isolated Nb⁰–Pt⁰ atom pair, lowest electronic state found, relative to the separated-atom limit / scalar-relativistic LDA (remark: not checked against measurements) / interaction energy ΔE_int at 0.35 Å: 10684.7 eV / interaction energy ΔE_int at 0.4 Å: 7338.3 eV / interaction energy ΔE_int at 0.45 Å: 5121.4 eV / interaction energy ΔE_int at 0.5 Å: 3625.2 eV / interaction energy ΔE_int at 0.6 Å: 1954.8 eV / interaction energy ΔE_int at 0.7 Å: 1128.8 eV